* trigonal H6IrLi2Na (P-3m1): GGA-PBEsol C33 77.36 GPa, C44 4.77 GPa, Poisson's ratio from the Hill-averaged bulk and shear moduli 0.257